Computed values

1. tetragonal ScRh2PtB in No. 123: PBEsol average DOS within approximately ±0.4 eV of the Fermi level 0.160 states/eV per atom